Simulation summary

PET-OMat-S (machine-learned potential) run on orthorhombic Li2Ga2Te3Se in Fmm2, orthorhombic finished: incompressibility = 30 GPa